When MeNH2 adsorbed on hydroxylated monoclinic HfO2(-111), with 2.3 terminal OH and 2.3 bridging OH per nm² (coverage 0.76 × 10¹⁴ cm⁻², molecular state) is calculated with RPA@PBEsol//r2SCAN+rVV10 (remark: not checked against measurements), the adsorption energy (negative if bound) is -1.49 eV. We ran RPBE//rev-vdW-DF2 on HCOOH adsorbed on the Ru(0001) surface precovered with 9.8 × 10^14 CO/cm² (lateral cell area: 1.02 nm²) (remark: the same calculation in rev-vdW-DF2 missed its lab check on clean surfaces) and found that its adsorption energy (negative if bound) is -0.09 eV and its change in adsorption energy from the clean surface (positive if weaker) is 0.10 eV. We ran r2SCAN+rVV10 on aniline adsorbed on α-cristobalite SiO2(101) with 4.9 F per nm² (coverage 0.61 × 10¹⁴ cm⁻², molecular state) (remark: not checked against measurements) and found that its adsorption energy (negative if bound) is -0.49 eV. We ran ωB97M-V//r2SCAN+rVV10 on isobutane adsorbed on hydroxylated α-Al2O3(0001), with 15.3 bridging OH per nm² (coverage 0.73 × 10¹⁴ cm⁻², molecular state) (remark: not checked against measurements) and found that its adsorption energy (negative if bound) is -0.41 eV. We ran rev-vdW-DF2//r2SCAN+rVV10 on acetone adsorbed on bare Si(100), with buckled dimers (p(2×2)) (coverage 0.85 × 10¹⁴ cm⁻², molecular state) (remark: the same calculation in r2SCAN+rVV10 missed its lab check) and found that its adsorption energy (negative if bound) is -2.03 eV. When PhSH adsorbed on β-Si3N4(0001) with 6.0 F and 6.0 NH per nm² (coverage 0.67 × 10¹⁴ cm⁻², molecular state) is calculated with r2SCAN+rVV10 (remark: not checked against measurements), the adsorption energy (negative if bound) is -0.55 eV. We ran rev-vdW-DF2 on BH3 adsorbed on bare NiSi(010), in the setting Pnma, whose b is the shortest axis (coverage 0.89 per nm², intact) (remark: not checked against measurements; may include a relaxation of the slab itself; the thin slab distorts; counts from the monomer, though the vapour can be largely dimers; the surface is metastable, as it has a lower form) and found that its adsorption energy (negative if bound) is -1.77 eV. When the CHF3 adsorption complex on clean Mo(110) (coverage 0.89 × 10¹⁴ cm⁻², molecular state) is calculated with r2SCAN+rVV10 (remark: this method missed its lab check), the adsorption energy (negative if bound) is -0.27 eV.